Calculated properties

Compound, Space group, experiment, Method, Modulus of rigidity [GPa], Modulus of elasticity [GPa]
ScY2N3, P-3m1, -, r²SCAN, 134, 322
C14 Be2W, P63/mmc, -, r²SCAN, 185, 437
CdAgTi4C2, P-6m2, -, r²SCAN, 69, 175
MgCd2ZnTe4, I-4, -, r²SCAN, 16, 43
Cr2HgO4, Fd-3m, -, r2SCAN+U, 52, 141
ZrAl4C4, P-3m1, -, r²SCAN, 130, 317
Cu2SiTe3, Imm2, -, r²SCAN, 28, 72
KCuZrS3, Cmcm, -, r²SCAN, 27.6, 68.5
Ga2Mn, P-1, -, r²SCAN, 26, 70
ZrVO3, R3c, -, r2SCAN+U, 70, 185
Mo2PrSi2C, P4/mmm, -, r²SCAN, 103, 260
Co2AlO4, Imma, -, r²SCAN, 94, 246
PdBaAs, P-6m2, -, r²SCAN, 27, 70
ZrGe2O6, P-31m, -, r²SCAN, 127, 322
Nb2ZrC3, P-3m1, -, r²SCAN, 203, 492
ordered SrSe0.5S0.5, R-3m, -, r²SCAN, 32, 79
Co3Mn2Si, P63/mmc, -, GGA-PBEsol, 120, 300
Bi7Cs3Se12, Cm, -, r²SCAN, 16, 40
ZnCo8Hf3, R3m, -, r²SCAN, 48, 132
AlY5S4, I4/m, -, r²SCAN, 52, 129
Er4GeTe3, Cmmm, -, r²SCAN, 41, 102
Al2SrSiO3N2, P212121, -, r²SCAN, 69, 176
ordered Mg0.75Zn0.25Se, I-42m, -, r²SCAN, 20, 53
HP-Bi2O3, P31c, "Bi2O3 (β (tetragonal)): Young's modulus = 90 GPa (490 nm film on fused quartz, (021) oriented, nanoindentation)", r2SCAN+rVV10, 38, 91
BeAg2SiSe4, I-4, -, r²SCAN, 19, 52
ThK4O4, C2/m, -, r²SCAN, 17, 43
Nb2TiZnO8, P2, -, r²SCAN, 63, 169
Zn2SnO4, P4122, -, r²SCAN, 65, 172
CaV3O5, Cmcm, -, r²SCAN, 87, 225
AuYSb, P63/mmc, -, r²SCAN, 35, 91
Ru2Mn2Cu3CaO12, C2/m, -, r²SCAN, 107, 276
In4AgBa, Cmcm, -, r²SCAN, 22, 57